Computed values

r2SCAN run on CaGeZn (P6₃/mmc, No. 194), (101̄0) surface plane, terminated by a half layer of Ca, with ZnGe beneath finished: surface energy per unit area = 1.27 J/m²
r2SCAN run on LaRu3Si2 (P6/mmm), (0001) surface, ending in half a plane of LaSi2 over 3 Ru finished: surface energy per unit area = 2.29 J/m²
r2SCAN run on AgGaO2 (Pna21), (100) surface, ending in O over Ga, AgO and AgGaO finished: surface energy per unit area = 0.99 J/m²
r2SCAN+rVV10 run on ordered GeSe₀.₅S₀.₅ (P2₁/m, No. 11), (101) surface plane, Ge-terminated, with Ge beneath finished: surface energy per unit area = 0.38 J/m²